Computed values

DFT-PBEsol predicts that BaLaAu2Sn2 [P-3m1] has a bulk modulus B of 56 GPa.
DFT (LDA) gives ZnCdLi₂As₂ [R3m, No. 160] a bulk modulus B of 61 GPa.
PET-MAD-S 1.6 (machine-learned potential) gives AuBa₂ [Cmce, No. 64] a bulk modulus B of 15 GPa.
PET-OMat-S (machine-learned potential) predicts that AuBaSi [P6₃/mmc, No. 194] has a bulk modulus B of 53 GPa.
DFT-PBEsol predicts that Ba2SrAg [P4/mmm] has a bulk modulus B of 16 GPa.
PET-OMAD-S (machine-learned potential) gives RhTiAs [F4̄3m, No. 216] a bulk modulus B of 175 GPa.
DFT-PBEsol gives NaK2Br3 [I4/mmm] a bulk modulus B of 17 GPa.
DFT (LDA) predicts that Ga₂In₂As₃Sb [P3m1, No. 156] has a bulk modulus B of 59 GPa.
DFT-PBEsol gives AgNiSc₂ [Fm3̄m, No. 225] a bulk modulus B of 105 GPa.
hybrid DFT (HSE06) gives SnAl₃Pd₂ [Pn3̄m, No. 224] a bulk modulus B of 116 GPa.
SevenNet-0 (machine-learned potential) predicts that HgMgTeSe [Cm, No. 8] has a bulk modulus B of 39 GPa.
DFT-PBEsol predicts that ZnPd₆Mo [P4/mmm, No. 123] has a bulk modulus B of 207 GPa.